First-principles data

| Crystal | Space group | System | Theory | Remark | Result |
|---|---|---|---|---|---|
| In6AlP3As4 | Cm | Si_As (site 4 of 4), site fraction 1/12 | MS1 | doubtful: it includes the strain energy of another functional's geometry | substitution energy 1.26 eV |
| N5S5Cl | C2/c | Se_Cl, site fraction 1/4 | PBEsol+D3 | - | net spin moment of the cell 1 μB; largest spin moment on one atom 0.640 μB |
| UBiTe | P4/nmm | (001) facet, 8.9 Å thick film | DFT-PBEsol | - | calculated band gap 0.00 eV |
| Sn3S4Se2 | - | neutral Se-on-Sn antisite (next to 5 S and 1 Se) in a sheet, 27-atom cell | rSCAN | - | calculated widest gap near the Fermi level 1.425 eV; calculated gap between filled and empty levels 1.425 eV |